DFT results

Task: estimate the r2SCAN on HSE06 geometries result for P on Si's site next to interstitial C in 4H-SiC (P63mc) (4H polytype, charge +1, spin 1, on the hexagonal site of Si, about Cs symmetry, nucleus: C with 4 Si at 1.85 to 1.89 Å, 2.73 Å from the atom with the most spin, mean of 2 alike) (remark: in a test radical the isotropic part was over 25% off the all-electron value).
Answer: isotropic ¹³C hyperfine coupling constant 16.5 MHz and ¹³C anisotropic hyperfine parameter b (A∥ = a + 2b) 2.03 MHz